Simulation summary

- tetragonal Mg$_2$Ir$_5$GaB$_2$ (P4/mbm), at the r2SCAN equilibrium geometry: PBEsol G/A (ballistic) across (001) 0.585 ×10¹⁵ S/m², G/A (ballistic) across (100) 0.385 ×10¹⁵ S/m², G/A (ballistic) across (110) 0.355 ×10¹⁵ S/m², G/A (ballistic) across (101) 0.574 ×10¹⁵ S/m², G/A (ballistic) across (111) 0.565 ×10¹⁵ S/m²
- wurtzite AlN alloyed with Zn and Ti at 8.33% and 8.33% of the cation sites, respectively, (0001) film, 0% biaxial strain, one Al$_{40}$Zn$_4$Ti$_4$N$_{48}$ SQS: r2SCAN+rVV10 effective coordination of Al atoms 4.0, average bond length of Al 1.889 angstrom, effective coordination of Zn atoms 4.0, average bond length of Zn 2.026 angstrom, effective coordination of Ti atoms 4.0, average bond length of Ti 1.922 angstrom
- β′-TaRu, at the r2SCAN equilibrium geometry: HSE06 + Boltzmann transport with a constant relaxation time (remark: the same calculation in r2SCAN missed its lab check on Hall coefficients for a constant mean free path; the lattice has imaginary phonons at 295 K in one or more functionals; the mean Hall coefficient's sign depends on the scattering that is assumed) ordinary Hall coefficient R$_0$ at 295 K in a weak field parallel to a (negative for electron-like carriers) -0.156 ×10⁻¹⁰ m³/C, 295 K low-field ordinary Hall coefficient (B along c, electrons negative, holes positive) -0.327 ×10⁻¹⁰ m³/C, ordinary Hall coefficient R$_0$ in the weak-field limit at 295 K, averaged over directions (negative for electron-like carriers) -0.213 ×10⁻¹⁰ m³/C
- amorphous Si$_3$N$_4$ with surface densities of 4.3 NH$_2$ and 4.3 NH per nm², reaction [C4H11O3Si]* + Ru(tmm)(CO)3 → [C4H11O3Si]Ru(tmm)(CO)2* + CO (Ru(tmm)(CO)3 = tricarbonyl(trimethylenemethane)ruthenium) at a full inhibitor layer of butyltrihydroxysilane (bound by Si(nBu)(OH)3 + NH2* → SiC4H11O3* + NH3; 3.4 per nm²), 1.16 nm² slab cell, gas phase at 10 Pa: transition-state theory on ωB97M-V//r2SCAN+rVV10 (remark: not checked against measurements; its edge-sharing tetrahedra may be unusually reactive; one patch of a glass that a learned potential made; the slab has a lower form; with estimated vibrations) Arrhenius activation energy of the reaction from the adsorbed state at 250 °C 2.00 eV, log10 of the rate constant from the adsorbed state in s⁻¹ at 250 °C -5.8, log10 of the reverse rate constant in s⁻¹ at 250 °C 7.7, log10 of the fraction of impinging molecules that react at 250 °C -18.5
- gas-phase dissociative ionization e⁻ + BMe2(OSiMe3) → BMe2 + OSiMe3⁺ (rearranged) + 2 e⁻: r2SCAN-D4//ωB97X-D3(BJ) (remark: not checked against measurements) thermodynamic energy threshold E$_{thr}$ at 0 K 12.21 eV
- cubic ZrCu$_2$Zn (Fm-3m), at the r2SCAN equilibrium geometry: HSE06 + Boltzmann transport with a constant relaxation time (remark: the same calculation in r2SCAN missed its lab check on Hall coefficients for a constant mean free path) low-field ordinary Hall constant at 295 K (positive if hole-like) 1.36 ×10⁻¹⁰ m³/C
- decomposition of adsorbed CNH to adsorbed NH and adsorbed atomic carbon on Ni/Si-terminated NiSi(111): harmonic transition-state theory on rev-vdW-DF2 (remark: this method missed its lab check on barriers) log10 of the forward rate constant in s⁻¹ at 200 °C -1.9, log10 of the forward rate constant in s⁻¹ at 300 °C 0.7, log10 of the forward rate constant in s⁻¹ at 400 °C 2.6
- clean α-Al$_2$O$_3$(0001) surface, Si atom (in SiH3; bonded to 3 H, and to O of the surface) of reacted SiH3Cl (split into SiH3 (on O) and Cl (on Al)), adsorbed at an areal density of 0.73/nm²: r2SCAN ΔSCF on r2SCAN+rVV10 geometries (remark: its lab check passed, but had no case like this; other products may be lower) Si 2p3/2 core-electron binding energy (CEBE) from the adsorbate-free substrate's vacuum level on a scale anchored to one measured line 106.45 eV